HSE06//r2SCAN+rVV10 gives the removal of one surface atom as NH3(g) on HF-loaded (6.0 per nm²) AlN(0001) with 75 % F coverage relative to top-layer Al (1.00 nm² surface cell) (remark: not checked against measurements; a rebuilt layer, which a real surface needn't reach; an upper bound; the polar slab has an unscreened field) a removal energy (at the easiest site found, with any ligands taken from the surface) of 2.02 eV.

HSE06//r2SCAN+rVV10 gives the removal of one surface atom as GaF3(g) on F-covered GaAs(110) at a coverage of 17.7 F atoms/nm², starting from the clean surface (1.35 nm² surface cell) (remark: not checked against measurements; a rebuilt layer, which a real surface needn't reach; an upper bound) a removal energy (at the easiest site found, with any ligands taken from the surface) of 2.51 eV.

RPBE//r2SCAN+rVV10 gives the removal of one surface atom as CuCl(g) on surface formed by adsorbing HCl on bare Cu2O(111) at an areal density of 2.4 nm⁻² (1.24 nm² surface cell) (remark: not checked against measurements; a rebuilt layer, which a real surface needn't reach; an upper bound) a removal energy (at the easiest site found, with any ligands taken from the surface) of 2.22 eV.

RPBE//r2SCAN+rVV10 gives the removal of one surface atom as H2O(g) on initially bare tetragonal SrTiO3(001), SrO-ended, after adsorbing 9.9 HBr per nm² (1.21 nm² cell) (remark: not checked against measurements; a lower structure may exist; a rebuilt layer, which a real surface needn't reach; an upper bound) a removal energy (at the easiest site found, with any ligands taken from the surface) of 0.97 eV.

RPBE//r2SCAN+rVV10 predicts that the removal of one surface atom as Pd(g) on initially unpassivated palladium (100) surface with chlorine adsorbed to an areal density of 0.8 atoms/nm² (1.21 nm² surface cell) (remark: not checked against measurements; an upper bound; its electronic state is in doubt; r2SCAN+rVV10's magnetism here may be an artefact) has a removal energy (at the easiest site found, with any ligands taken from the surface) of 3.38 eV.

rev-vdW-DF2//r2SCAN+rVV10 gives the removal of one surface atom as GeH2(g) on (2×1)-reconstructed Ge(100) carrying one H on every dimer atom and 0.8 adsorbed HCl/nm² (1.28 nm² surface cell) (remark: not checked against measurements; a rebuilt layer, which a real surface needn't reach; an upper bound) a removal energy (at the easiest site found, with any ligands taken from the surface) of 3.25 eV.

rev-vdW-DF2//r2SCAN+rVV10 predicts that the removal of one surface atom as SiF(g) on 4H-SiC(11-20), originally bare, with an adsorbed HF density of 0.9 nm⁻² (1.07 nm² surface cell) (remark: not checked against measurements; an upper bound) has a removal energy (at the easiest site found, with any ligands taken from the surface) of 8.43 eV.

RPBE//r2SCAN+rVV10 gives the removal of one surface atom as W(g) on initially unpassivated tungsten (110) surface with iodine adsorbed to an areal density of 3.5 atoms/nm² (0.85 nm² surface cell) (remark: not checked against measurements; an upper bound) a removal energy (at the easiest site found, with any ligands taken from the surface) of 8.91 eV.

r2SCAN+rVV10 gives the removal of one surface atom as SiBr2(g) on Si(111) surface, reconstructed (2×2) with adatoms and rest atoms and initially bare, after adsorbing 7.8 HBr per square nanometre (1.53 nm² surface cell) (remark: not checked against measurements; a rebuilt layer, which a real surface needn't reach; an upper bound) a removal energy (at the easiest site found, with any ligands taken from the surface) of 1.59 eV.

RPBE//r2SCAN+rVV10 predicts that the removal of one surface atom as TaCl3(g) on initially unpassivated tantalum (110) surface with chlorine adsorbed to an areal density of 9.8 atoms/nm² (0.92 nm² surface cell) (remark: not checked against measurements; an upper bound) has a removal energy (at the easiest site found, with any ligands taken from the surface) of 4.32 eV.

rev-vdW-DF2//r2SCAN+rVV10 predicts that the removal of one surface atom as RhI4(g) on initially unpassivated rhodium (100) surface with iodine adsorbed to an areal density of 10.5 atoms/nm² (1.15 nm² surface cell) (remark: not checked against measurements; a rebuilt layer, which a real surface needn't reach; an upper bound; r2SCAN+rVV10's magnetism here may be an artefact) has a removal energy (at the easiest site found, with any ligands taken from the surface) of 2.52 eV.

RPBE//r2SCAN+rVV10 gives the removal of one surface atom as GaCl3(g) on Cl-covered GaN(10-10) at a coverage of 6.1 Cl atoms/nm², starting from the clean surface (0.99 nm² surface cell) (remark: not checked against measurements; a rebuilt layer, which a real surface needn't reach; an upper bound) a removal energy (at the easiest site found, with any ligands taken from the surface) of 1.66 eV.

HSE06//r2SCAN+rVV10 predicts that the removal of one surface atom as LaCl3(g) on hexagonal La2O3(0001) dosed from the pristine state to 11.6 adsorbed HCl per nm² (1.20 nm² surface cell) (remark: not checked against measurements; a rebuilt layer, which a real surface needn't reach; an upper bound) has a removal energy (at the easiest site found, with any ligands taken from the surface) of 3.14 eV.

r2SCAN+rVV10 predicts that the removal of one surface atom as ZrF4(g) on fluorinated monoclinic ZrO2(001), with 7.5 bridging F per nm², after replacing 2.8 O per nm² by 2 F each (1.07 nm² surface cell) (remark: not checked against measurements; a rebuilt layer, which a real surface needn't reach; an upper bound) has a removal energy (at the easiest site found, with any ligands taken from the surface) of 4.69 eV.

rev-vdW-DF2//r2SCAN+rVV10 predicts that the removal of one surface atom as CoBr3(g) on 8.2 Br atoms nm⁻² on initially bare CoSi2(111) ending in a Si-Co-Si trilayer (1.10 nm² surface cell) (remark: not checked against measurements; an upper bound) has a removal energy (at the easiest site found, with any ligands taken from the surface) of 6.31 eV.

RPBE//r2SCAN+rVV10 gives the removal of one surface atom as ZrCl(g) on Cl-covered ZrN(100) at a coverage of 9.5 Cl atoms/nm², starting from the clean surface (0.84 nm² surface cell) (remark: not checked against measurements; an upper bound) a removal energy (at the easiest site found, with any ligands taken from the surface) of 6.04 eV.

HSE06//r2SCAN+rVV10 gives the removal of one surface atom as GeO(g) on Si0.5Ge0.5(100) with the buckled-dimer p(2×2) reconstruction, originally bare, with an adsorbed O density of 6.5 atoms nm⁻² (1.23 nm² surface cell) (remark: not checked against measurements; a rebuilt layer, which a real surface needn't reach; an upper bound; one random arrangement of the alloy) a removal energy (at the easiest site found, with any ligands taken from the surface) of 3.73 eV.

RPBE//r2SCAN+rVV10 gives the removal of one surface atom as Ag(g) on initially unpassivated silver (111) surface with fluorine adsorbed to an areal density of 4.6 atoms/nm² (0.86 nm² surface cell) (remark: not checked against measurements; an upper bound) a removal energy (at the easiest site found, with any ligands taken from the surface) of 2.06 eV.

r2SCAN+rVV10 gives the removal of one surface atom as CoCl2(g) on initially unpassivated cobalt (0001) surface with chlorine adsorbed to an areal density of 14.3 atoms/nm² (0.63 nm² surface cell) (remark: not checked against measurements; a rebuilt layer, which a real surface needn't reach; an upper bound) a removal energy (at the easiest site found, with any ligands taken from the surface) of 1.07 eV.

rev-vdW-DF2//r2SCAN+rVV10 predicts that the removal of one surface atom as H2O(g) on (111) surface of cubic bixbyite In2O3, initially clean, following adsorption of 10.1 HCl nm⁻² (1.78 nm² surface cell) (remark: not checked against measurements; a rebuilt layer, which a real surface needn't reach; an upper bound) has a removal energy (at the easiest site found, with any ligands taken from the surface) of 1.16 eV.

RPBE//r2SCAN+rVV10 gives the removal of one surface atom as CF4(g) on diamond(100)-(2×1), with one H on each dimer atom, after replacing 15.8 H per nm² by F (1.01 nm² surface cell) (remark: not checked against measurements; an upper bound) a removal energy (at the easiest site found, with any ligands taken from the surface) of 5.45 eV.

RPBE//r2SCAN+rVV10 gives the removal of one surface atom as AlF3(g) on rearranged form of fluorinated α-Al2O3(1-102), with terminal F and bridging F, after replacing 1.6 O per nm² by 2 F each (1.22 nm² surface cell) (remark: not checked against measurements; a rebuilt layer, which a real surface needn't reach; an upper bound) a removal energy (at the easiest site found, with any ligands taken from the surface) of 2.11 eV.

rev-vdW-DF2//r2SCAN+rVV10 gives the removal of one surface atom as Nb(g) on initially bare Nb(110), after adsorbing 4.3 H per nm² (0.92 nm² cell) (remark: not checked against measurements; an upper bound) a removal energy (at the easiest site found, with any ligands taken from the surface) of 8.65 eV.

RPBE//r2SCAN+rVV10 gives the removal of one surface atom as SiF4(g) on restructured α-cristobalite-phase SiO2(101) with NH2 present, after adsorbing 3.7 HF per square nanometre (1.63 nm² surface cell) (remark: not checked against measurements; an upper bound; the surface is metastable, as it has a lower form) a removal energy (at the easiest site found, with any ligands taken from the surface) of 8.82 eV.

r2SCAN+rVV10 gives the removal of one surface atom as AuCl3(g) on initially bare Au(100), after adsorbing 11.9 Cl per nm² (1.34 nm² cell) (remark: not checked against measurements; a rebuilt layer, which a real surface needn't reach; an upper bound) a removal energy (at the easiest site found, with any ligands taken from the surface) of 2.49 eV.

r2SCAN+rVV10 predicts that the removal of one surface atom as IrBr3(g) on initially unpassivated iridium (100) surface with bromine adsorbed to an areal density of 3.4 atoms/nm² (1.18 nm² surface cell) (remark: not checked against measurements; an upper bound) has a removal energy (at the easiest site found, with any ligands taken from the surface) of 8.65 eV.

HSE06//r2SCAN+rVV10 predicts that the removal of one surface atom as InCl3(g) on Cl-covered In0.5Ga0.5As(110) at a coverage of 8.2 Cl atoms/nm², starting from the clean surface (1.46 nm² surface cell) (remark: not checked against measurements; a rebuilt layer, which a real surface needn't reach; an upper bound; the alloy is an ordered stand-in) has a removal energy (at the easiest site found, with any ligands taken from the surface) of 1.59 eV.

HSE06//r2SCAN+rVV10 gives the removal of one surface atom as H2O(g) on amorphous InGaZnO4 with 7.7 HCl nm⁻² adsorbed on the clean surface (1.16 nm² surface cell) (remark: not checked against measurements; a rebuilt layer, which a real surface needn't reach; an upper bound; one patch of a glass that a learned potential made) a removal energy (at the easiest site found, with any ligands taken from the surface) of 1.26 eV.

RPBE//r2SCAN+rVV10 predicts that the removal of one surface atom as NO(g) on initially bare NbN(100) after substitution of 7.7 N/nm² by O (0.78 nm² surface cell) (remark: not checked against measurements; a rebuilt layer, which a real surface needn't reach; an upper bound) has a removal energy (at the easiest site found, with any ligands taken from the surface) of 7.69 eV.

r2SCAN+rVV10 predicts that the removal of one surface atom as H2O(g) on hydroxylated bixbyite Y2O3(111) slab with 3.1 OH_br per nm² plus 1.0 adsorbed HCl per nm² (1.94 nm² surface cell) (remark: not checked against measurements; a rebuilt layer, which a real surface needn't reach; an upper bound) has a removal energy (at the easiest site found, with any ligands taken from the surface) of 2.02 eV.

r2SCAN+rVV10 gives the removal of one surface atom as TiBr4(g) on Br-covered (11.5 per nm²) rearranged C54-TiSi2(001), starting from the bare surface (1.57 nm² surface cell) (remark: not checked against measurements; a rebuilt layer, which a real surface needn't reach; an upper bound) a removal energy (at the easiest site found, with any ligands taken from the surface) of 0.46 eV.

rev-vdW-DF2//r2SCAN+rVV10 predicts that the removal of one surface atom as VCl(g) on initially bare (100) surface of VN after replacing 6.0 N per nm² with 3 Cl each (0.67 nm² surface cell) (remark: not checked against measurements; a rebuilt layer, which a real surface needn't reach; an upper bound; its electronic state is in doubt) has a removal energy (at the easiest site found, with any ligands taken from the surface) of 4.90 eV.